Simulation summary

Crystal, Case, Functional, Remark, Median energy of its other sites above the most stable [eV]
an extra O atom in amorphous Zr41Si11N48, mean over cells, r2SCAN on a learned potential's geometries, "a learned potential made the glass; too high, as those sites weren't relaxed in DFT", 3.11
single Ar atom inserted into amorphous TiN, average over simulation cells, r2SCAN on a learned potential's geometries, "a learned potential made the glass; too high, as those sites weren't relaxed in DFT", 5.12